Calculated properties

When CsCO3 (R-3c) is calculated with SevenNet-l3i5 (machine-learned potential), the lowest zone-center optical phonon frequency (negative if imaginary) is 13.15 cm⁻¹.
When V2Cu3Ir3 (P-6m2) (in the V2Ru3Ir3 lattice) is calculated with HSE12s, the N(E) within ~0.2 eV of EF is 0.403 states/eV per atom.
We ran PET-OMat-S (machine-learned potential) on La2AsTe (R-3m) (+0.5% (11-20) biaxial strain) and found that its lowest zone-center optical phonon frequency (negative if imaginary) is 92.93 cm⁻¹.
When BaMn2P2O (P4/mmm) is calculated with PBEsol, the longitudinal sound velocity vl (polycrystalline) is 4.917 km/s, the isotropic aggregate VS is 2.927 km/s and the θD from the mean sound velocity is 382.6 K.
We ran rev-vdW-DF2 on CsCdTlCl6 (P312) (+0.75% biaxial strain in the (0001) plane) and found that its mean atomic volume is 34.8 Å³/atom.
We ran PBEsol on PtCd5 (P-6m2) and found that its lowest zone-center optical phonon frequency (negative if imaginary) is 27.05 cm⁻¹, its phonon-induced electrical resistivity parallel to the basal plane at 300 K is 16.48 uOhm cm, its ρc (phonon-limited, 300 K) is 12.79 uOhm cm and its electron mean free path (EMFP) at 300 K is 9.725 nm.
We ran PBEsol on Cs2K2OAt2 (I4/mmm) (remark: without LO-TO splitting) and found that its maximum zone-center phonon frequency (no LO-TO splitting) is 261 cm⁻¹.
We ran PBEsol on PtPdGe4 (P4/mmm) (in the PtPdSn4 lattice) and found that its average distance from each atom to its closest neighbor is 2.776 Å and its mean distance between the germanium site and the 4 closest atoms is 2.795 Å.
We ran PBE0 on α-divanadium pentoxide (Pmmn) and found that its calculated bandgap is 4.17 eV. Experiment gives it a band gap of 2.24 eV (single crystal, semiconducting state).
When La2CuSiAl6 (P4mm) is calculated with r2SCAN, the mean atomic volume is 19.9 Å³/atom.
We ran LDA+SOC on Ba4AuGa (P4/mmm) (remark: doubtful) and found that its N(E) within ~0.2 eV of EF is 1.080 states/eV per atom.
We ran r²SCAN+D3(BJ) on Na2ThCl6 (P-31m) and found that its direction-averaged hole mass mh (harmonic mean) is 1.701 m0 and its maximum zone-centre phonon frequency ω_max of the modelled cell is 291.6 cm⁻¹.